First-principles data

At the DFT (PBEsol) level, LaPt₃B (No. 191) (-0.8% (0001) biaxial strain) shows a volume of 16.5 Å³/atom.
At the WC level, cubic CaMnO₃ (2.5 GPa) shows a net moment of 0.00 μB/atom.